- N(CH3)2/NbSi2(10-12) (Si-terminated, Si precoverage 13.7 nm⁻²), slab cell with a surface area of 1.53 nm²: RPBE//rev-vdW-DF2 (remark: the same calculation in rev-vdW-DF2 missed its lab check on clean surfaces; the surface itself rearranges; the layer rearranges into a higher form than its reference, and a lower one may exist; the layer has a lower arrangement that the search missed) E_f [CH4(g)/NH3(g)/H2(g) reference] 1.70 eV, ΔΔE_ads vs. clean surface (positive = weaker binding) -0.05 eV
- CH2OH adsorbed on Si-terminated ZrSi2(021) (axes c < a < b): optB88-vdW//rev-vdW-DF2 (remark: the same calculation in rev-vdW-DF2 missed its lab check) E_f [CH4(g)/H2O(g)/H2(g) reference] 0.27 eV